First-principles data

Q: What does HSE06@PBE give for beta-gallium oxide [C2/m, monoclinic] (under biaxial strain of +1.5% in the (010) plane)?
A: The calculated minimum direct energy gap is 3.872 eV.
As measured, unstrained Ga2O3 (β, C2/m) has a smallest direct gap of 4.9 eV (ARPES).

Task: estimate the MS2 result for InAlO3 [R3c, rhombohedral] (at the lattice parameters of GaAlO3).
Answer: calculated bandgap 3.19 eV

Q: What does PET-MAD-S 1.6 (machine-learned potential) give for ZrRuSi [P-62m, hexagonal] (under biaxial strain of +1% in the (11-20) plane)?
A: The energy relative to the unstrained structure is 3.315 meV per atom and the average in-plane stress (tensile positive) is 3.227 GPa.

Q: What does DFT (r2SCAN) give for Ca2Sc2CAs2 [P-6m2, hexagonal] (at the lattice parameters of Sr2Sc2CAs2) (remark: doubtful)?
A: The D(E) averaged from about 0.2 eV below to about 0.2 eV above E_F is 0.107 states/eV per atom.

Task: estimate the DFT (PBE) result for Cu7Al [P2/m].
Answer: DOS(E_F) 0.323 states/eV per atom

Q: What does SevenNet-l3i5 (machine-learned potential) give for NbW [R-3m, rhombohedral]?
A: The E_form is 0.08 eV/atom.

Task: estimate the DFT (PBE) result for HfWO4 [Pc] (-1.6% biaxial strain in the (010) plane).
Answer: lattice parameter a 4.982 angstrom, b-axis lattice constant 5.147 angstrom, c-axis length 5.246 angstrom, mass density 10.77 g/cm3, avg. NN distance r_NN 2.052 angstrom and minimum first-shell coordination distance d_min of Hf 2.053 angstrom

Task: estimate the r²SCAN+D3(BJ) result for InB7P8 [Pmm2, orthorhombic].
Answer: lattice parameter a 3.262 angstrom, b-axis lattice constant 7.194 angstrom, c-axis length 11.69 angstrom, mass density 2.652 g/cm3, avg. NN distance r_NN 1.878 angstrom and minimum first-shell coordination distance d_min of B 1.772 angstrom

Q: What does DFT (r2SCAN) give for fluorite-type nickel disilicide (+1.5% [001] uniaxial strain)?
A: The mass density is 4.883 g/cm3, the avg. NN distance r_NN is 2.332 angstrom, the minimum first-shell coordination distance d_min of Si is 2.332 angstrom, the longest Si–neighbour distance in the first coordination sphere is 2.332 angstrom and the ⟨ε_⊥⟩ is -0.584 %.
As measured, unstrained NiSi2 (Fm-3m) has a density of 4.83 g/cm³.

Q: What does DFT (LDA) give for AgWO3 [Pm-3m, cubic] (remark: doubtful)?
A: The D(E) averaged from about 0.2 eV below to about 0.2 eV above E_F is 0.225 states/eV per atom.

Q: What does HSE06@PBE give for Ga5AlAs6 [P3m1, trigonal]?
A: The calculated bandgap is 0.96 eV.

Task: estimate the PBE0 result for cubic lead titanate [Pm-3m, cubic].
Answer: calculated bandgap 3.44 eV